Calculated properties

the (112̄0) BFO surface (R3c) (10.9-Å-thick slab) was studied in DFT (PBEsol) (remark: not the ground state; doubtful: the cells may differ in a second way, such as a distortion that only some of them made, so their differences needn't come from the stated change), where its magnetic moment equals 0.7 μB per atom.
Within HSEsol, ramsdellite MnO2 (Pnma) (remark: not the ground state) is found to have a magnetic moment of 1.0 μB per atom.
Within optB86b-vdW, the (001) MnAu₂ surface (I4/mmm) (17.4-Å-thick slab) is found to have a magnetic moment of 1.4 μB per atom.
Within DFT (PBE), YCo₂Au₂As₂ (Pm) is found to have a magnetic moment of 0.0 μB per atom.
Within DFT (PBEsol), the (001) diiron silicide surface (I4/mmm) (8.8-Å-thick slab) is found to have a magnetic moment of 1.0 μB per atom.
Mg₃Tm (Pm3̄m) was studied in PBE+U, where its magnetic moment equals 0.3 μB per atom.
VNbO₄ (Imm2) was studied in optB88-vdW, where its magnetic moment equals 0.3 μB per atom.
Within r2SCAN meta-GGA, a (100) film of VO2 (about 11 Å thick, with S for the outermost O) is found to have a magnetic moment of 0.3 μB per atom.